barium silver phosphide (BaAg2P2) (I4/mmm, No. 139), with the lattice vectors of BaCu2P2 by r2SCAN meta-GGA -> average nearest-neighbour interatomic distance 2.677 angstrom, average of the 4 shortest interatomic distances from the Ag site 2.557 angstrom
Bi6La3SbAs2 (C2/m, No. 12), (010) biaxial strain, ε∥ = +1%, ε⊥ = 0 by r2SCAN meta-GGA -> average nearest-neighbour interatomic distance 3.262 angstrom, minimum first-shell distance around As 3.191 angstrom, longest As–X distance (X = first-shell neighbor) 3.653 angstrom
Nb-Ru compound NbRu3 (Pmm2, No. 25), with the lattice vectors of MoRu3 by r2SCAN meta-GGA -> average nearest-neighbour interatomic distance 2.657 angstrom, average of the 12 shortest interatomic distances from the Nb site 2.711 angstrom
HfCu3S4 (I-42m), on the lattice of TiCu3S4 by r2SCAN meta-GGA -> average nearest-neighbour interatomic distance 2.270 angstrom, average of the 4 shortest interatomic distances from the Hf site 2.388 angstrom
zinc nickel oxide (Zn5NiO6) (C2/m, No. 12), [100]–[010] shear strain: +4.5% by HSE06 hybrid DFT -> average nearest-neighbour interatomic distance 2.097 angstrom, minimum first-shell distance around O 2.093 angstrom, longest O–X distance (X = first-shell neighbor) 2.192 angstrom
tungsten arsenide (WAs2) (C2/m, No. 12), uniaxial ε_[010] = +3%, ε⊥ = 0 by r2SCAN meta-GGA -> average nearest-neighbour interatomic distance 2.562 angstrom, minimum first-shell distance around W 2.595 angstrom, longest W–X distance (X = first-shell neighbor) 3.449 angstrom
In3Ga2AsBi4 (R3m, No. 160), with the lattice vectors of In3Ga2AsSb4 by r2SCAN meta-GGA -> average nearest-neighbour interatomic distance 2.669 angstrom, average of the 4 shortest interatomic distances from the Bi site 2.764 angstrom
BaYTe2F (P4/mmm), on the lattice of BaYSe2F by r2SCAN meta-GGA -> average nearest-neighbour interatomic distance 2.696 angstrom, average of the 2 shortest interatomic distances from the Te site 2.792 angstrom
La3CAs (Pm-3m), on the lattice of La3CSb by r2SCAN meta-GGA -> average nearest-neighbour interatomic distance 2.809 angstrom, average of the 12 shortest interatomic distances from the As site 3.668 angstrom
W-Mo-Pt compound WMoPt2 (Pmmm, No. 47), with the lattice vectors of WMoRh2 by r2SCAN meta-GGA -> average nearest-neighbour interatomic distance 2.731 angstrom, average of the 12 shortest interatomic distances from the Pt site 2.741 angstrom
Zr-Mo-Ir compound Zr2Mo3Ir (R-3m, No. 166), [11-20]–[1-100] shear strain: +3% by r2SCAN meta-GGA -> average nearest-neighbour interatomic distance 2.746 angstrom, minimum first-shell distance around Zr 3.009 angstrom, longest Zr–X distance (X = first-shell neighbor) 3.452 angstrom
rhombohedral AlBiO3 (R3c, No. 161), (11-20) biaxial strain, ε∥ = +2.4%, ε⊥ = 0 by r2SCAN meta-GGA -> average nearest-neighbour interatomic distance 1.950 angstrom, minimum first-shell distance around Al 1.874 angstrom, longest Al–X distance (X = first-shell neighbor) 2.054 angstrom
aluminum antimonide (AlSb) (F-43m, No. 216), [110]–[001] shear strain: +1.5% by HSE06 hybrid DFT -> average nearest-neighbour interatomic distance 2.664 angstrom, minimum first-shell distance around Al 2.664 angstrom, longest Al–X distance (X = first-shell neighbor) 2.679 angstrom
Cu2CaSiS4 (I-42m, No. 121), with the lattice vectors of SrCu2SiS4 by r2SCAN meta-GGA -> average nearest-neighbour interatomic distance 2.296 angstrom, average of the 4 shortest interatomic distances from the Ca site 2.900 angstrom
Y3Au3Ag3Al2Ga (Imm2), +3.6% uniaxial strain along [001], other dimensions held by DFT (PBEsol) -> average nearest-neighbour interatomic distance 2.876 angstrom, minimum first-shell distance around Ag 2.863 angstrom, longest Ag–X distance (X = first-shell neighbor) 3.788 angstrom
Pt-Al-Sn compound PtAl4Sn (P4/mmm, No. 123), with the lattice vectors of PtAl4Ge by r2SCAN meta-GGA -> average nearest-neighbour interatomic distance 2.533 angstrom, average of the 8 shortest interatomic distances from the Sn site 2.680 angstrom
Sc3AlN4 (Pm-3m), +4.5% biaxial strain in the (001) plane, other dimensions held by HSE06 hybrid DFT -> average nearest-neighbour interatomic distance 2.205 angstrom, minimum first-shell distance around N 2.205 angstrom, longest N–X distance (X = first-shell neighbor) 2.305 angstrom
rubidium lithium cadmium sulfide (RbLiCdS2) (P3m1, No. 156), with the lattice vectors of CsLiCdS2 by r2SCAN meta-GGA -> average nearest-neighbour interatomic distance 2.717 angstrom, average of the 18 shortest interatomic distances from the Rb site 3.919 angstrom
Cd4HgSTe4 (R3m, No. 160), with the lattice vectors of HgZn4STe4 by r2SCAN meta-GGA -> average nearest-neighbour interatomic distance 2.607 angstrom, mean distance between the Cd site and its first-shell neighbors 2.617 angstrom
Zr2W2S7Se (P3m1, No. 156), with the lattice vectors of W2Mo2S7Se by r2SCAN+D3(BJ) -> average nearest-neighbour interatomic distance 2.455 angstrom, average of the 6 shortest interatomic distances from the Zr site 2.522 angstrom
VHfCN (P-6m2, No. 187), with the lattice vectors of HfNbCN by r2SCAN meta-GGA -> average nearest-neighbour interatomic distance 2.213 angstrom, average of the 6 shortest interatomic distances from the V site 2.191 angstrom
Ba-La-Pd compound BaLa3Pd (Pm-3m, No. 221), with the lattice vectors of BaSr3Pd by r2SCAN meta-GGA -> average nearest-neighbour interatomic distance 3.332 angstrom, average of the 2 shortest interatomic distances from the La site 3.077 angstrom
V-Rh compound V8Rh (I4/mmm, No. 139), uniaxial ε_[001] = +2.4%, ε⊥ = 0 by r2SCAN meta-GGA -> average nearest-neighbour interatomic distance 2.579 angstrom, minimum first-shell distance around Rh 2.624 angstrom, longest Rh–X distance (X = first-shell neighbor) 2.624 angstrom
SbAlB2P4 (Pm, No. 6), with the lattice vectors of GaAlB2P4 by r2SCAN meta-GGA -> average nearest-neighbour interatomic distance 2.083 angstrom, average of the 4 shortest interatomic distances from the Sb site 2.549 angstrom